At the revTPSS level, monoclinic Pb6Se5Te [C2/m] (remark: doubtful: it includes the strain energy of another functional's geometry) shows a formation enthalpy of -0.54 eV/atom. According to DFT-PBEsol, tetragonal CaIr4Zn8 [I4/mmm] has a formation enthalpy of -0.28 eV/atom. At the HSE06+D3(BJ) level, a free-standing 2D crystal of rhombohedral VSn2S6 [R-3] (1L) (remark: doubtful: it includes the strain energy of another functional's geometry) shows a formation enthalpy of -0.51 eV/atom. According to vdW-DF2, tetragonal BaCu2P2 [I4/mmm] (remark: doubtful: it includes the strain energy of another functional's geometry) has a formation enthalpy of -0.47 eV/atom.